ordered In0.4Ga0.2Al0.4Sb in #44
functional: DFT (PBEsol)
hole effective mass m_h* harmonically averaged over directions: 0.064 m_e
Hill-averaged shear modulus G_H: 25.76 GPa
Young's modulus E in the Hill approximation: 65.69 GPa
Poisson's ratio ν_H in the Hill approximation: 0.275
empirical Vickers hardness estimate: 3.890 GPa

Ga6P2AsSb3 in #156
functional: HSE06 hybrid DFT
formation energy from the elements: -0.31 eV atom⁻¹

ordered In0.5Ga0.25Al0.25Sb in #6
functional: PET-MAD-S 1.6 (machine-learned potential)
lowest Γ-point phonon frequency excluding acoustic modes (imaginary reported as negative): 33.13 cm^-1

AlZr3 in #25, in the unit cell of MgZr3
functional: r2SCAN meta-GGA
mean nearest-neighbor separation: 3.124 Å
mean distance between the aluminum site and the 12 closest atoms: 3.182 Å

Ni7Cu in #225, in the unit cell of Pd7Cu
functional: EAM (force field)
remark: without LO-TO splitting
ω_max(Γ): 151 cm^-1

NiAs-type TiAs in #194, at a pressure of 6 GPa
functional: PBEsol+DMFT
max. long-lived d moment (PM state): 0.189 μ_B
maximum equal-time d-shell moment: 1.606 μ_B
mass enhancement m*/m: 1.220

CaF2-type CrO2
functional: DFT-LDA
lowest Γ-point phonon frequency excluding acoustic modes (imaginary reported as negative): 401.3 cm^-1

Y5B in #166
functional: PET-OMat-S (machine-learned potential)
volume per atom: 28.7 Å^3/atom